DFT results

compound  system  functional  remark  result
gaseous RuFCl3  name: trichlorofluororuthenium  ωB97X-D3(BJ)  a ground state's spin is unsure  zero-point energy 0.163 eV; lowest harmonic wavenumber 99 cm-1; highest harmonic wavenumber 703 cm-1
gaseous MoMeCl3⁻  quartet, anion of: trichloro(methyl)molybdenum  ωB97X-D3(BJ)  -  zero-point energy 1.037 eV; lowest harmonic wavenumber 56 cm-1; highest harmonic wavenumber 3131 cm-1
gaseous SiMe(vinyl)⁻  doublet, anion of: methyl(vinyl)silicon  ωB97X-D3(BJ)  -  zero-point energy 2.094 eV
gaseous InF2Br  name: bromodifluoroindium  ωB97X-D3(BJ)  -  zero-point energy 0.117 eV
gaseous MoOF2  name: difluorooxomolybdenum  ωB97X-D3(BJ)  -  zero-point energy 0.184 eV
gaseous In(OH)2⁺  singlet, cation of: dihydroxoindium  ωB97X-D3(BJ)  -  zero-point energy 0.702 eV; lowest harmonic wavenumber 121 cm-1; highest harmonic wavenumber 3823 cm-1
gaseous SiH3I⁺  doublet, cation of: iodosilane  ωB97X-D3(BJ)  -  zero-point energy 0.674 eV; lowest harmonic wavenumber 278 cm-1; highest harmonic wavenumber 2349 cm-1
gaseous WClBr3  name: tribromochlorotungsten  ωB97X-D3(BJ)  -  zero-point energy 0.101 eV; lowest harmonic wavenumber 56 cm-1; highest harmonic wavenumber 422 cm-1